Simulation summary

| crystal | case | method | remark | closest-approach distance r_min of the projectile to any hydrogen atom [angstrom] | closest-approach distance r_min of the projectile to any silicon atom [angstrom] | largest recoil energy imparted to any one silicon atom of the target [eV] | largest recoil energy imparted to any one hydrogen atom of the target [eV] |
|---|---|---|---|---|---|---|---|
| H/Si(100)-(2×1) (two H per dimer, one on each atom) | one impact of a neutral 25 eV Kr atom, 0° incidence, line of flight 1.92 Å from Si located 1.2 Å under the top and 0.14 Å from Si located 2.5 Å under the top, surface temperature 0 K | r2SCAN molecular dynamics | one trajectory, not a mean | 2.80 | 1.88 | 8.28 | 0.05 |